First-principles data

Q: What does GFN1-xTB (tight binding) give for the ruthenium cobalt nickel silicide RuCo3NiSi10 (Cm) (at p = 4 GPa)?
A: The volume is 14.0 Å3/atom.

Q: What does r2SCAN+rVV10 give for Ga2TeSe (P63mc)?
A: The volume is 27.5 Å3/atom.